## monoclinic Sn$_2$Cd$_3$MgO$_8$ [Pm]
DFT (PBEsol) results
CBM effective mass: 0.18 mₑ